DFT results

According to EAM (force field), the (100) surface of Co2NiCu (space group I4/mmm) (5.1 Å film) has a surface energy per unit area of 1.9 J/m2.
According to GGA-PBEsol, the (10-10) surface plane of LiBaBi intermetallic (space group No. 189) (7.3 Å thick) (remark: doubtful: it includes the strain energy of another functional's geometry) has a surface energy per unit area of 0.6 J/m2.
According to GGA-PBEsol, the (010) surface plane of MgCdZnO<sub>3</sub> (magnesium cadmium zinc oxide) (space group No. 8) (6.6 Å thick) has a surface energy per unit area of 1.0 J/m2.
At the MACE-MPA-0 (machine-learned potential) level, the (010) surface plane of ditantalum pentoxide (Ta<sub>2</sub>O<sub>5</sub>) (space group No. 59) (13.0 Å thick) (remark: doubtful) shows a surface energy per unit area of 0.7 J/m2.
According to GGA-PBEsol, the (111) surface plane of cesium chlorostannate (Cs<sub>2</sub>SnCl<sub>6</sub>) (space group No. 225) (5.8 Å thick) has a surface energy per unit area of 0.1 J/m2.
According to SevenNet-0+D3(BJ) (machine-learned potential), the (010) surface of HfSnO4 (space group P21/m) (7.0 Å film) has a surface energy per unit area of 1.4 J/m2.
According to DFT-LDA, the (11-20) surface of Al3BAs4 (space group R3m) (3.8 Å film) has a surface energy per unit area of 0.6 J/m2.
According to GGA-PBEsol, Ti<sub>2</sub>SiGe<sub>3</sub>(001) (space group No. 13) (6.5 Å thick) has a surface energy per unit area of 1.8 J/m2.